First-principles data

[r²SCAN+rVV10] MgSb8 (R-3): incompressibility = 50 GPa
[r²SCAN+rVV10] Cs2NaAl2AsSe3 (Pnma): average volume per atom = 30.7 Å3/atom